Calculated properties

formula  symmetry  functional  formation energy referenced to the C2/m phases of MgZnCl4 and MgZnBr4 [meV/atom]
MgZnBr3Cl  P-1  PBE+D3(BJ)  9.874